DFT results

Calculations on the reaction Si2H6* → 2 SiH3* on Co/Si-terminated CoSi(100) precovered with 1.9 (EtCp) per nm² (in-plane cell area 1.56 nm²) with harmonic transition-state theory on r2SCAN+rVV10//rev-vdW-DF2 (remark: the same calculation in rev-vdW-DF2 missed its lab check on clean surfaces' barriers; the barrier may be too high, as the path starts above the reactants' lowest state; a lower path, on which other bonds change too, may exist; the slab's lower magnetic state isn't used) yield a log10 of the backward rate constant in s⁻¹ (300 °C, per site at unit coverages) of -3.4 and a log10 of the reaction probability per collision from the gas (300 °C, if the layer doesn't block it) of 0.0.

Calculations on wurtzite AlN co-doped with Sr (12.5% of cation sites) and Hf (12.5% of cation sites) (zero pressure, single Al36Sr6Hf6N48 SQS realization, lowest switching path found with all atoms free to move independently, 48 f.u.) with DFT (LDA) (remark: not checked against measurements) yield a switching barrier of 51.2 meV per formula unit.

Calculations on the reaction Ga(Me2amd)2* + F* → Ga vacancy + GaF(Me2amd)2(g) (Me2amd = N,N'-dimethylacetamidinate) at a top Ga atom (originally bonded to 5 F) on non-crystalline GaF3 (surface area of 1.39 nm² per cell) with RPBE//r2SCAN+rVV10 (remark: not checked against measurements; one site of one small amorphous model) yield a desorption energy of the etch product of 0.72 eV.

With LAK on r2SCAN geometries, we obtain for an O atom (bonded to 4 In at 2.09 to 2.30 Å) in a-In–Ga–Zn–O with cation ratio In:Ga:Zn = 3:2:1 (melt-quench model no. 8, without defects) (remark: such values missed their lab check; a learned potential made the glass) a quadrupole coupling C_Q of ¹⁷O of 2.69 MHz.